{"formula": "YZn3N3", "sg": "P6_3/mmc, #194", "xc": "PBEsol", "elastic stiffness constant C13 [GPa]": 76.55, "elastic stiffness constant C33 [GPa]": 286.5, "elastic stiffness constant C44 [GPa]": 73.38, "Poisson's ratio (Voigt–Reuss–Hill average)": 0.264}
{"formula": "Zr2AuZn", "sg": "P4/mmm, #123", "xc": "PBEsol", "elastic stiffness constant C13 [GPa]": 123.4, "elastic stiffness constant C33 [GPa]": 165.6, "elastic stiffness constant C44 [GPa]": 67.95, "Poisson's ratio (Voigt–Reuss–Hill average)": 0.378}